Calculated properties

Crystal, Symmetry, System, Theory, Remark, Result
tetragonal Sr₂ZnN₂, I4/mmm, +2% (001) biaxial strain, PET-MAD-S 1.6 (machine-learned potential), without LO-TO splitting, highest optical phonon frequency at Γ 684 cm^-1
Mo2STe3, Imm2, +1% biaxial strain in the (010) plane, r2SCAN+rVV10, -, computed smallest valence-to-conduction band gap at the same k-point 0.628 eV
B6N5As, Cm, at 12 GPa, PBEsol, -, mean atomic volume 7 Å³ per atom
orthorhombic Pb₂TiRuO₆, Pmm2, "(001)-plane biaxial strain: +1.6%, cell clamped out of plane", PBE, -, maximum site-projected spin moment 0.533 μB; E_strained − E_unstrained 5.845 meV/atom; mean in-plane stress (negative in compression) 4.399 GPa
monoclinic PdNi₇Ge₄Si₄, Pm, +2.25% (001) biaxial strain, PBE, -, mean atomic volume 14 Å³ per atom
orthorhombic CoNi₃Ge₂Si₂, Pmm2, -3.6% axial strain along [010] at fixed cross-section, PET-OMat-S (machine-learned potential), doubtful, "E_strained − E_unstrained 9.316 meV/atom; σ (uniaxial, tension positive) -6.883 GPa"
tetragonal SnZnSe₂, P4/mmm, in the SnZnTe₂ lattice, PBE, -, DOS within ~0.2 eV of E_F 0.523 states/eV per atom; Fermi velocity averaged over the Fermi surface 5.378 10⁵ m/s
hexagonal ordered AlTe₀.₅Se₀.₅, P6̄m2, -, PBE+D3(BJ), -, computed smallest valence-to-conduction band gap at the same k-point 1.226 eV
tetragonal BiFeO₂S, P4mm, +3% axial strain in the [110] direction, PBE, -, net spin moment 0.0 Bohr magnetons per atom
orthorhombic PbSnSSe, Amm2, external pressure of 6 GPa, r2SCAN, -, mean atomic volume 24 Å³ per atom
orthorhombic Li₂PNO₂, Cmc2₁, "(010)-plane biaxial strain: +3%, cell clamped out of plane", PBEsol, without LO-TO splitting, highest optical phonon frequency at Γ 1056 cm^-1
tetragonal ordered TlTa₀.₅Nb₀.₅O₃, P4/mmm, -, LDA, doubtful: the gap is so narrow that the bands may be crossed or inverted, computed electronic band gap 0.1 eV